Simulation summary

Ti5CuAl4 (space group P4/mmm), neutral Al vacancy (site 1 of 2), 40-atom cell, from the pure elements | PET-OMat-S (machine-learned potential) | formation enthalpy 2.7 eV
B4 Cu1 Li6 O10 (space group P1, #1), neutral missing Li atom (site 6 of 6), 42-atom host supercell | PBEsol+SOC | total spin magnetic moment of the cell 0.998 μB | highest spin magnetic moment among all atomic sites 0.573 μB | maximum absolute local orbital moment 0.029 μB
Ti$_6$NbBi (space group Amm2), $\mathrm{V_{Ti}}^{0}$ center (site 2 of 4), cell size N$_{atoms}$ = 32 | r²SCAN | displacement d$_{max}$ of the most displaced host atom 0.323 Å
TiBi4 (space group P4/mcc) | PET-OMat-S (machine-learned potential) (remark: doubtful: it relaxed to a cell whose proportions differ from the given one's by over 8%; without LO-TO splitting) | highest Γ-point phonon frequency 213 cm^-1
(10-11) Ti$_4$C surface (space group R-3m), 10.3 Å thin film | MS1 | WF 3.1 eV
W$_2$Mo$_4$C$_5$Si (space group P3m1) | TASK | N(E) within ~0.4 eV of E$_F$ 0.305 states/eV per atom
(10-10) Ba$_2$Pt$_4$InSn surface (space group P-3m1), 12.0 Å thin film | HSE12 | calculated VBM–CBM gap 0.0 eV
barium orthothiosilicate (Ba$_2$SiS$_4$) (space group Ama2), $\mathrm{Al_{Si}}$ center, 1 in every 4 substituted | r²SCAN | lattice parameter along the a axis 10.14 Å | b 10.69 Å | cell parameter along the c axis 7.423 Å | doped-site bond distance d$_{avg}$, averaged over the 4 nearest neighbours 2.264 Å | relative variation of the volume per atom 0.392 %
Pb$_7$S$_5$Se$_2$ (space group R-3m), $\mathrm{V_{Pb}}^{0}$ center (site 3 of 4), 42-atom supercell, referenced to the pure elements | PET-OMAD-S (machine-learned potential) | formation enthalpy 1.5 eV
BaIr2As2 (space group I4/mmm), (100) surface, 4.0 Å film | MS-PBEl | N(E) within ~0.2 eV of E$_F$ 0.932 states/eV per atom
211 MAX phase Ti$_2$AlC, $\mathrm{Fe_{Al}}$ center, 1 in every 8 substituted | r²SCAN | N(E) within ~0.4 eV of E$_F$ 0.469 states/eV per atom | spin polarization P close to the Fermi level -2.62 % | total spin magnetic moment of the cell 2.013 μB | highest spin magnetic moment among all atomic sites 2.985 μB
Rh2Pt (space group I4/mmm), (001) surface, 11.5 Å film | HSE | N(E) within ~0.2 eV of E$_F$ 1.158 states/eV per atom
(010) MgHg$_4$SeTe$_4$ surface (space group Imm2), 9.1 Å thin film | HSE | conduction band minimum below the vacuum level 4.2 eV
Pb$_2$Cd$_2$SnSe$_5$ (space group R-3m) | PET-OMAD-S (machine-learned potential) (remark: without LO-TO splitting) | highest Γ-point phonon frequency 159 cm^-1
La$_3$Pd$_3$Ge, (010) slab, approximately 9 Å thick, indexed in the ordered unit cell, with Lu on the outermost La sites | HSE | WF 3.5 eV
(001) Fe$_4$PdNi$_7$ surface (space group P-1), 6.1 Å thin film | HSE | calculated VBM–CBM gap 0.0 eV